Simulation summary

r2SCAN predicts that Nd$_2$GaTe (space group Cmcm, no. 63) (remark: 4f moments left out; the magnetic order is undecided) has a largest atomic moment of 0.09 μB, a magnetisation of 0.04 T, a size of the spin polarisation at Fermi level of 2 % and a lead of parallel spins over the best other order of 1 meV per magnetic atom.